Simulation summary

Within r2SCAN, a neutral zinc antisite on the zirconium site in AuZn4Zr in #191 (36-atom cell) is found to have a mean outward relaxation of the nearest neighbours around the defect of -0.060 angstrom and a maximum change in position of a host atom of 0.088 angstrom. A neutral Zn-on-Cd antisite in MgCdZn4S6 in R3m (48-atom cell) was studied in DD-PBE0, where its theoretical widest gap in the density of states around EF equals 3.227 eV and its theoretical energy separation between the highest filled and lowest empty states equals 3.227 eV.